DFT results

| compound | symmetry | system | theory | remark | mean in-plane stress, positive in tension [GPa] |
|---|---|---|---|---|---|
| NaCaAsO4 | #62 | +4.5% isotropic strain within the (001) plane | PBE | - | 4.517 |
| SnGeS2 | Cm | -0.75% biaxial strain in the (001) plane | r2SCAN | doubtful: it relaxed to a cell whose proportions differ from the given one's by over 8% | -0.355 |
| Ba2TiSnO6 | #123 | +4.5% biaxial (001) strain at constant perpendicular cell length | PBE | - | 11.87 |
| In4AlN5 | C2/m | +2% biaxial strain in the (001) plane, other dimensions held | PBEsol | - | 7.987 |
| Cd2Zn2S3Se | P3m1 | +3% biaxial strain in the (0001) plane, other dimensions held | PBEsol | - | 3.852 |
| HfZrO4 | P21 | -3.6% biaxial strain in the (001) plane, other dimensions held | PBEsol | - | -21.94 |
| Ge2SiN4 | #9 | -0.75% isotropic strain within the (001) plane | PBEsol | - | -3.452 |
| YbScSi2 | #38 | -0.75% isotropic strain within the (100) plane | PBE | - | -1.241 |
| BaCuPbO4 | #107 | +2.25% biaxial (100) strain at constant perpendicular cell length | PBEsol | doubtful | 4.206 |
| LuInTa2O8 | P2 | +3% biaxial strain in the (001) plane | r2SCAN | - | 7.852 |
| MgSnN2 (magnesium tin nitride) | #156 | -3% isotropic strain within the (0001) plane | PBE | - | -8.502 |
| LaRe3Si2 | #191 | +3% biaxial (0001) strain at constant perpendicular cell length | PBEsol | - | 12.28 |
| phenacite-type trigermanium tetranitride | - | +2.4% isotropic strain within the (0001) plane | PBEsol | - | 9.338 |
| wurtzite gallium mononitride | #186 | +4.5% isotropic strain within the (0001) plane | PBEsol | doubtful | 15.88 |
| CuNbO3 | R-3c | +2% biaxial strain in the (0001) plane | PBE | doubtful | 5.737 |
| Au2CuSn3 | #8 | -3% biaxial (010) strain at constant perpendicular cell length | r2SCAN | - | -7.085 |